Compound	System	Functional	Remark	Site fraction with stable q = +2 [%]	Site fraction with stable q = 0 [%]
an O vacancy in amorphous In-Nb oxide (In:Nb = 5:1)	12 sampled sites that can trap electrons, Fermi level at the conduction band minimum	HSE06	a learned potential made the glass; not checked against measurements; single trapped electrons weren't searched, and may be lower in hybrids	75	25